Simulation summary

Q: What does PBEsol (partly with r²SCAN force constants) + T-matrix and Boltzmann transport give for an interstitial Fe atom (Fe$_{i}$) in monoclinic hafnium oxide (charge +3, 3 unpaired electrons, no free-carrier scattering, 1e20 defects/cm³, 300 K, relaxation-time approximation) (remark: the same calculation in r2SCAN missed its lab check on dopants that give free carriers; the defect's scattering is probably a little low; leaves out scattering by the defect's spin or reorientation; the host's anharmonic force constants fit less well than usual)?
A: The ν at 50% cumulative κ$_L$ is 2.0 THz and the phonon mean free path at 50% cumulative thermal conductivity is 40 nm.

Task: estimate the HSE06 (partly with r²SCAN force constants) + T-matrix and Boltzmann transport result for interstitial Fe in 4H-SiC (P63mc) (4H polytype, charge +2, no free-carrier scattering, 1e20 defects/cm³, 300 K, relaxation-time approximation) (remark: the same calculation in r2SCAN missed its lab check on dopants that give free carriers; the defect's scattering is probably a little low).
Answer: ν at 50% cumulative κ$_L$ 3.2 THz and phonon mean free path at 50% cumulative thermal conductivity 1100 nm

Task: estimate the HSE06 (partly with r²SCAN force constants) + T-matrix and Boltzmann transport result for an interstitial P atom (P$_{i}$) in magnesium oxide (charge +3, no free-carrier scattering, 1e20 defects/cm³, 300 K, relaxation-time approximation) (remark: the same calculation in r2SCAN missed its lab check on dopants that give free carriers; the defect's scattering is probably a little low).
Answer: ν at 50% cumulative κ$_L$ 4.7 THz and phonon mean free path at 50% cumulative thermal conductivity 23 nm

Q: What does PBEsol (partly with r²SCAN force constants) + T-matrix and Boltzmann transport give for an interstitial H atom (H$_{i}$) in sapphire (alumina) (charge +1, no free-carrier scattering, 1e20 defects/cm³, 300 K, relaxation-time approximation) (remark: the same calculation in r2SCAN missed its lab check on dopants that give free carriers; the defect's scattering is probably a little low)?
A: The ν at 50% cumulative κ$_L$ is 4.6 THz and the phonon mean free path at 50% cumulative thermal conductivity is 52 nm.

Q: What does PBEsol (partly with r²SCAN force constants) + T-matrix and Boltzmann transport give for a substitutional Se dopant (SeSi) in silicon (charge +2, no free-carrier scattering, 1e20 defects/cm³, 300 K, relaxation-time approximation) (remark: the same calculation in r2SCAN missed its lab check on dopants that give free carriers; from a small supercell, whose images affect the defect strongly)?
A: The ν at 50% cumulative κ$_L$ is 1.5 THz and the phonon mean free path at 50% cumulative thermal conductivity is 1600 nm.

Task: estimate the PBEsol (partly with r²SCAN force constants) + T-matrix and Boltzmann transport result for a W atom occupying an In lattice site (WIn) in indium phosphide (charge +1, 2 unpaired electrons, no free-carrier scattering, 1e20 defects/cm³, 300 K, relaxation-time approximation) (remark: the same calculation in r2SCAN missed its lab check on dopants that give free carriers; the defect's scattering is probably a little low; leaves out scattering by the defect's spin or reorientation).
Answer: ν at 50% cumulative κ$_L$ 1.2 THz and phonon mean free path at 50% cumulative thermal conductivity 430 nm

Q: What does r²SCAN + T-matrix and Boltzmann transport give for P on Al's site in zinc-blende AlAs (F-43m) (charge +2, no free-carrier scattering, 1e20 defects/cm³, 300 K, relaxation-time approximation) (remark: this method missed its lab check on dopants that give free carriers; the defect's scattering is probably a little low)?
A: The ν at 50% cumulative κ$_L$ is 2.0 THz and the phonon mean free path at 50% cumulative thermal conductivity is 370 nm.

Task: estimate the PBEsol (partly with r²SCAN force constants) + T-matrix and Boltzmann transport result for a Re atom occupying an Al lattice site (ReAl) in aluminum nitride (charge +2, 2 unpaired electrons, no free-carrier scattering, 1e20 defects/cm³, 300 K, relaxation-time approximation) (remark: the same calculation in r2SCAN missed its lab check on dopants that give free carriers; the defect's scattering is probably a little low; leaves out scattering by the defect's spin or reorientation).
Answer: ν at 50% cumulative κ$_L$ 6.6 THz and phonon mean free path at 50% cumulative thermal conductivity 42 nm

Task: estimate the r²SCAN + T-matrix and Boltzmann transport result for a substitutional Zn dopant (ZnC) in carbon (Fd$\bar{3}$m, cubic) (charge +1, 3 unpaired electrons, no free-carrier scattering, 1e20 defects/cm³, 300 K, relaxation-time approximation) (remark: this method missed its lab check on dopants that give free carriers; leaves out scattering by the defect's spin or reorientation).
Answer: ν at 50% cumulative κ$_L$ 11 THz and phonon mean free path at 50% cumulative thermal conductivity 190 nm

Task: estimate the r²SCAN + T-matrix and Boltzmann transport result for Al on Zn's site in wurtzite ZnO (P63mc) (charge +1, no free-carrier scattering, 1e20 defects/cm³, 300 K, relaxation-time approximation) (remark: this method missed its lab check on dopants that give free carriers; the defect's scattering is probably a little low).
Answer: ν at 50% cumulative κ$_L$ 2.0 THz and phonon mean free path at 50% cumulative thermal conductivity 120 nm

Task: estimate the PBEsol (partly with r²SCAN force constants) + T-matrix and Boltzmann transport result for a Ca atom occupying a Si lattice site (CaSi) in zinc-blende GeSi (F$\bar{4}$3m, cubic) (ordered model, charge -2, Ca relaxed off the site, no free-carrier scattering, 1e20 defects/cm³, 300 K, relaxation-time approximation) (remark: the same calculation in r2SCAN missed its lab check on dopants that give free carriers; from a small supercell, whose images affect the defect strongly; the real, disordered material conducts heat much less well; rough, as an atom is too loosely held to be harmonic).
Answer: ν at 50% cumulative κ$_L$ 1.0 THz and phonon mean free path at 50% cumulative thermal conductivity 910 nm

Task: estimate the PBEsol (partly with r²SCAN force constants) + T-matrix and Boltzmann transport result for W on Ge's site in diamond-cubic Ge (Fd-3m) (neutral, 2 unpaired electrons, 1e20 defects/cm³, 300 K, relaxation-time approximation) (remark: the same calculation in r2SCAN missed its lab check; leaves out scattering by the defect's spin or reorientation; from a small supercell, whose images affect the defect strongly; the host's gap nearly or wholly closes in this functional).
Answer: ν at 50% cumulative κ$_L$ 0.90 THz and phonon mean free path at 50% cumulative thermal conductivity 840 nm

Task: estimate the PBEsol (partly with r²SCAN force constants) + T-matrix and Boltzmann transport result for Re on Ga's site in zinc-blende GaAs (F-43m) (neutral, 1e20 defects/cm³, 300 K, relaxation-time approximation) (remark: the same calculation in r2SCAN missed its lab check; from a small supercell, whose images affect the defect strongly).
Answer: ν at 50% cumulative κ$_L$ 1.4 THz and phonon mean free path at 50% cumulative thermal conductivity 190 nm

Q: What does r²SCAN + T-matrix and Boltzmann transport give for an Al atom occupying a Ga lattice site (AlGa) in corundum-type gallium oxide (neutral, 1e20 defects/cm³, 300 K, relaxation-time approximation) (remark: this method missed its lab check)?
A: The ν at 50% cumulative κ$_L$ is 2.6 THz and the phonon mean free path at 50% cumulative thermal conductivity is 70 nm.

Q: What does HSE06 (partly with r²SCAN force constants) + T-matrix and Boltzmann transport give for an Al atom occupying a B lattice site (AlB) in cubic boron nitride (neutral, 1e20 defects/cm³, 300 K, relaxation-time approximation) (remark: the same calculation in r2SCAN missed its lab check)?
A: The ν at 50% cumulative κ$_L$ is 6.6 THz and the phonon mean free path at 50% cumulative thermal conductivity is 480 nm.

Task: estimate the PBEsol (partly with r²SCAN force constants) + T-matrix and Boltzmann transport result for Sc on Zn's site in ZnInGaO4 (R3m) (ordered model, charge +1, no free-carrier scattering, 1e20 defects/cm³, 300 K, relaxation-time approximation) (remark: the same calculation in r2SCAN missed its lab check on dopants that give free carriers; the defect's scattering is probably a little low; the real, disordered material conducts heat much less well).
Answer: ν at 50% cumulative κ$_L$ 1.6 THz and phonon mean free path at 50% cumulative thermal conductivity 200 nm

Task: estimate the PBEsol (partly with r²SCAN force constants) + T-matrix and Boltzmann transport result for an O atom occupying a N lattice site (ON) in β-silicon nitride (2c (on the threefold axis) N site, charge +1, no free-carrier scattering, 1e20 defects/cm³, 300 K, relaxation-time approximation) (remark: the same calculation in r2SCAN missed its lab check on dopants that give free carriers; the defect's scattering is probably a little low; this method makes the pure crystal's conductivity far too high).
Answer: ν at 50% cumulative κ$_L$ 4.7 THz and phonon mean free path at 50% cumulative thermal conductivity 230 nm

Q: What does PBEsol (partly with r²SCAN force constants) + T-matrix and Boltzmann transport give for an interstitial N atom (N$_{i}$) in cubic boron arsenide (F$\bar{4}$3m, cubic) (charge +1, no free-carrier scattering, 1e20 defects/cm³, 300 K, relaxation-time approximation) (remark: the same calculation in r2SCAN missed its lab check on dopants that give free carriers; from a small supercell, whose images affect the defect strongly; rough, as an atom is too loosely held to be harmonic; rough, as its distortion may be an artifact of one k-point)?
A: The ν at 50% cumulative κ$_L$ is 3.8 THz and the phonon mean free path at 50% cumulative thermal conductivity is 160 nm.

Task: estimate the PBEsol (partly with r²SCAN force constants) + T-matrix and Boltzmann transport result for a Bi atom occupying a Ga lattice site (BiGa) in gallium nitride (neutral, 1e20 defects/cm³, 300 K, relaxation-time approximation) (remark: the same calculation in r2SCAN missed its lab check).
Answer: ν at 50% cumulative κ$_L$ 4.0 THz and phonon mean free path at 50% cumulative thermal conductivity 110 nm

Q: What does PBEsol (partly with r²SCAN force constants) + T-matrix and Boltzmann transport give for an interstitial Al atom (Al$_{i}$) in bixbyite indium oxide (charge +3, no free-carrier scattering, 1e20 defects/cm³, 300 K, relaxation-time approximation) (remark: the same calculation in r2SCAN missed its lab check on dopants that give free carriers; the defect's scattering is probably a little low)?
A: The ν at 50% cumulative κ$_L$ is 1.1 THz and the phonon mean free path at 50% cumulative thermal conductivity is 160 nm.

Q: What does HSE06 (partly with r²SCAN force constants) + T-matrix and Boltzmann transport give for interstitial Ni in zinc-blende BP (F-43m) (neutral, 1e20 defects/cm³, 300 K, relaxation-time approximation) (remark: the same calculation in r2SCAN missed its lab check)?
A: The ν at 50% cumulative κ$_L$ is 6.6 THz and the phonon mean free path at 50% cumulative thermal conductivity is 160 nm.